Computed values

Compound; Case; Method; Remark; Minimum bond distance r_min(Ni–Si) [Å]; max. Ni-Si bond distance [Å]; Ni–S(ads) bond length [Å]
bare (010) surface of NiSi (space group Pnma, b < a and b < c); "surface Ni atom (bonded to 4 Si, and to S of the adsorbate; 0.1 Å above the adsorbate-free surface's top heavy atom) beside reacted SOCl2 (split into OS (on Ni and Si) and 2 × Cl (on Si)), coverage 0.89 per nm²"; r2SCAN+rVV10; "the thin slab distorts; the surface is metastable, as it has a lower form; other products may be lower"; 2.25; 2.41; 2.39